First-principles data

| crystal | symmetry | system | functional | remark | result |
|---|---|---|---|---|---|
| intermetallic Sc5Sn | Cmmm | (010) slab | DFT (r2SCAN) | on the Sc side of (010), with the saddle 4.07 eV below the gas | barrier to splitting gaseous N2 in r2SCAN 0.00 eV |
| yttrium molybdenum nitride (YMoN3) | C2/c | (110) slab | DFT (r2SCAN) | perhaps lowered by a distortion | surface energy 1.3 J/m2 |
| Zr8CN2 | C2/m | (001) slab | DFT (r2SCAN) | - | adsorption energy of H by r2SCAN -1.43 eV |
| niobium tungsten boride (NbWB2) | Amm2 | (111) slab | RPA, on RPBE's structures | - | adsorption energy of CO in the RPA -1.48 eV |
| cadmium indium gallium telluride (CdInGaTe4) | I-4 | - | DFT (r2SCAN) | - | bulk modulus 28 GPa |
| ZnGaPS | R3m | - | the study of doping limits (r²SCAN+rVV10, against HSE06's band edges) | - | n-type doping limit below the conduction-band bottom 0.72 eV |
| sodium manganese oxide (NaMn7O12) | Im-3 | (110) slab | DFT (r2SCAN) | - | surface energy 1.2 J/m2 |
| Zn4BeS5 | I-4 | - | a fit to the RPA's screening (on r²SCAN's bands) | - | inverse range of the screening 1.29 Å⁻¹ |